Q: What does RPBE give for phosphorus substituted for silicon at the (101) twin boundary in C54-structured TiSi2 (boundary solute density of one atom per 0.80 nm², a, b and c assigned from shortest to longest axis) (remark: not checked against measurements)?
A: The E_seg at the most stable segregation site, relative to a substitutional site in bulk TiSi2 (negative if bound) is 0.08 eV.